DFT results

NdNiGa2 (Cmmm), (131) surface by learned potential, on a structure that it relaxed and DFT didn't -> adsorption energy of atomic hydrogen with the structure optimized and evaluated by a machine-learning potential -0.53 eV, energy of adsorption of CH3 from a machine-learning force field (MLFF) at the MLFF-relaxed geometry 0.24 eV, ΔE_H* − ΔE_CH3* (ML potential, structure optimized with the same potential) -0.78 eV
Li2BeSiO4 (I-4), neutral Si vacancy, Si-rich by DFT-PBEsol -> defect formation energy 13.23 eV
LiBC (P63/mmc) by r2SCAN+rVV10 -> theoretical density 2.18 g/cm^3, energy above the lowest-energy combination of other phases -88 meV atom⁻¹, cohesive energy per atom 5.66 eV/atom
NbC/AlN (12 ML)/GaN at a strain of −2.4% with In in channel plane 3 by our DFT code (PBE) (remark: planes in order from the GaN) -> 2DEG density 21.8 10¹²/cm², barrier height (mean) 2.12 eV, lowest buckling distance among the nitride planes 0.61 Å, depth of the two-dimensional electron gas 5.96 Å, sub-band splitting 1.17 eV
Th3CO3Se (R3m) by r2SCAN+rVV10 -> magnetic moment per atom 0.00 μB per atom
Rh2BeSi (Fm-3m) by r2SCAN, harmonic -> lowest zone-centre optical mode frequency calculated with r2SCAN (negative if imaginary) 212 cm^-1, maximum Γ-point phonon frequency ω_max (r²SCAN, no non-analytic term correction) 365 cm^-1, lowest cell-doubling phonon frequency (r2SCAN, negative if imaginary) 108 cm^-1, r²SCAN minimum phonon frequency (negative if imaginary, otherwise set to 0) 0 cm^-1, maximum phonon energy ħω_max (r²SCAN) 467 cm^-1, mode-averaged phonon frequency ω_avg from the r2SCAN meta-GGA 257 cm^-1
NiGe2Te2Se2 (R-3m) by DFT-r2SCAN -> maximum magnetic moment on an individual atom 0.21 Bohr magnetons, J_s 0.02 T, Fermi-level spin polarization magnitude 59 %, energetic preference for ferromagnetism over the lowest-lying alternative ordering -0.2 meV per magnetic atom
Ti2WAl2C4 (R-3m) by DFT-r2SCAN -> calculated bandgap energy 0.00 eV
C-doped GaAs (10^15.5 cm⁻³) grown at 550 °C with an anion share of 0.42 by VASP (PBEsol) (remark: an upper limit) -> log10 of the compensating charge density in e/cm³ 12
zinc-doped GaAs with a dopant concentration of 10^18.06 cm⁻³, grown at 800 °C and anion share 0.15 by HSE (33% exact exchange) defect energies in mass action -> log₁₀(p/cm⁻³) 17.98, common logarithm of the solubility per cubic centimeter 19.42, thermodynamic supersaturation -0.590 eV
AcRh3B (Pm-3m), (111)-oriented surface by RPBE -> adsorption energy of atomic nitrogen at the GGA-RPBE level -0.70 eV, adsorption energy of atomic oxygen at the GGA-RPBE level -0.93 eV, DFT-RPBE ΔΔE_ads(N − O) 0.23 eV
Cd2B3O6 (I-43m) by DFT-r2SCAN -> V/N 10.0 Å³/atom
Si: the Si(001) surface with 1 C, 1 Si, 1 Sn and 2 H added, structure d9dc2a by our DFT code (PBEsol) -> energy relative to the starting structure -2.14 eV
Co2NiGa3 (R3m) by DFT-r2SCAN (remark: the magnetic order is undecided) -> magnetic moment per atom 0.00 μB per atom
calcite-type GaBO3 by DFT-r2SCAN -> calculated bandgap energy 5.03 eV
TaReO6 (C2), (001)-oriented surface by r2SCAN+rVV10 -> ionization potential 7.57 eV